Simulation summary

| Formula | Space group | Functional | Result |
|---|---|---|---|
| Ba2Au6InGa | No. 12 | r²SCAN | mean Bader charge (Ba) 1.42 e; mean Bader charge (Au) -0.67 e; mean Bader charge (In) 0.57 e; mean Bader charge (Ga) 0.63 e |
| RhIrIn2 | No. 47 | r²SCAN | mean Bader charge (Rh) -0.65 e; mean Bader charge (Ir) -0.95 e; mean Bader charge (In) 0.80 e |
| Sm3Tl5 | No. 63 | r²SCAN | mean Bader charge (Sm) 1.41 e; mean Bader charge (Tl) -0.85 e |
| Co3Ir | No. 47 | r²SCAN | mean Bader charge (Co) 0.23 e; mean Bader charge (Ir) -0.68 e |
| V6SiP | No. 200 | r²SCAN | mean Bader charge (V) 0.52 e; mean Bader charge (Si) -1.48 e; mean Bader charge (P) -1.66 e |
| Hf2Ru3In | No. 123 | r²SCAN | mean Bader charge (Hf) 1.60 e; mean Bader charge (Ru) -1.22 e; mean Bader charge (In) 0.47 e |
| BaSrSn6 | R-3m | r²SCAN | mean Bader charge (Ba) 1.19 e; mean Bader charge (Sr) 1.35 e; mean Bader charge (Sn) -0.42 e |
| Cu3Se2F2 | P21/c | r²SCAN | mean Bader charge (Cu) 0.79 e; mean Bader charge (Se) -0.44 e; mean Bader charge (F) -0.75 e |
| KLi3GeO4 | No. 2 | r²SCAN | mean Bader charge (K) 0.82 e; mean Bader charge (Li) 0.89 e; mean Bader charge (Ge) 2.36 e; mean Bader charge (O) -1.47 e |
| NaSnBrF2 | No. 11 | r²SCAN | mean Bader charge (Na) 0.90 e; mean Bader charge (Sn) 1.49 e; mean Bader charge (Br) -0.75 e; mean Bader charge (F) -0.82 e |
| Mg16InAl12 | No. 8 | r²SCAN | mean Bader charge (Mg) 1.38 e; mean Bader charge (In) -1.47 e; mean Bader charge (Al) -1.72 e |
| Zr2Nb2Pt | No. 139 | r²SCAN | mean Bader charge (Zr) 1.22 e; mean Bader charge (Nb) -0.30 e; mean Bader charge (Pt) -1.84 e |
| Tl4GeSe4 | No. 15 | r2SCAN+rVV10 | mean Bader charge (Tl) 0.52 e; mean Bader charge (Ge) 1.01 e; mean Bader charge (Se) -0.77 e |
| Y2PdSn3 | No. 8 | r²SCAN | mean Bader charge (Y) 1.57 e; mean Bader charge (Pd) -1.13 e; mean Bader charge (Sn) -0.67 e |
| Ba6BiI5 | C2/m | r2SCAN+rVV10 | mean Bader charge (Ba) 1.20 e; mean Bader charge (Bi) -1.94 e; mean Bader charge (I) -1.05 e |
| Ba3TaP3O | No. 62 | r2SCAN+rVV10 | mean Bader charge (Ba) 1.42 e; mean Bader charge (Ta) 1.85 e; mean Bader charge (P) -1.60 e; mean Bader charge (O) -1.30 e |
| Au4ZnSn | No. 10 | r²SCAN | mean Bader charge (Au) -0.37 e; mean Bader charge (Zn) 0.68 e; mean Bader charge (Sn) 0.81 e |
| Ba2AlPuS5 | No. 36 | r2SCAN+rVV10 | mean Bader charge (Ba) 1.49 e; mean Bader charge (Al) 2.31 e; mean Bader charge (Pu) 1.80 e; mean Bader charge (S) -1.42 e |
| La6In2NF | Fm-3m | r2SCAN+rVV10 | mean Bader charge (La) 1.06 e; mean Bader charge (In) -1.80 e; mean Bader charge (N) -1.86 e; mean Bader charge (F) -0.91 e |
| Sc2ZrRh5B2 | No. 127 | r²SCAN | mean Bader charge (Sc) 1.67 e; mean Bader charge (Zr) 1.60 e; mean Bader charge (Rh) -0.93 e; mean Bader charge (B) -0.14 e |
| Hg2GeI6 | No. 12 | r2SCAN+rVV10 | mean Bader charge (Hg) 0.44 e; mean Bader charge (Ge) 0.76 e; mean Bader charge (I) -0.28 e |
| Li3Cu4CrO8 | No. 12 | r2SCAN+U | mean Bader charge (Li) 0.91 e; mean Bader charge (Cu) 1.20 e; mean Bader charge (Cr) 2.01 e; mean Bader charge (O) -1.19 e |
| Hf4TaRu5 | No. 123 | r²SCAN | mean Bader charge (Hf) 1.57 e; mean Bader charge (Ta) 1.22 e; mean Bader charge (Ru) -1.50 e |
| GeIr2Se5 | No. 10 | r2SCAN+rVV10 | mean Bader charge (Ge) 0.86 e; mean Bader charge (Ir) 0.14 e; mean Bader charge (Se) -0.23 e |